Calculated properties

LDA (VWN) run on Ba-Pd-In-Sn compound BaPdInSn2 (space group #107) finished: average DOS within approximately ±0.2 eV of the Fermi level = 0.387 states/eV per atom